Within LAK on r2SCAN geometries, an In atom (bonded to 5 O; 3.41 Å from the defect) at an O vacancy holding one H (charge +1; as H on metal; the missing O was bonded to 2 Ga and 1 Zn; nearest metals Zn at 2.0 Å, Ga at 2.5 Å, Ga at 3.3 Å, In at 3.6 Å and In at 3.7 Å) in InGaZnO4 in a low-density amorphous state at 4.75 g/cm³ (remark: such values missed their lab check, which had only other elements; a learned potential made the glass; includes a lasting rearrangement of the glass) is found to have a ¹¹⁵In nuclear quadrupole coupling constant (C_Q) of 251 MHz. Within r2SCAN meta-GGA, an In atom (bonded to 5 O; 3.90 Å from the defect) at an O vacancy (charge 0; the missing O was bonded to 3 In and 1 Zn; nearest metals Zn at 1.9 Å, In at 2.0 Å, In at 2.1 Å, In at 2.3 Å and In at 3.7 Å) in amorphous In-Ga-Zn oxide (In:Ga:Zn = 4:1:1) (remark: such values missed their lab check, which had only other elements; a learned potential made the glass; it may ionize in a larger cell) is found to have a ¹¹⁵In nuclear quadrupole coupling constant (C_Q) of -212 MHz and an EFG asymmetry parameter η of 0.46.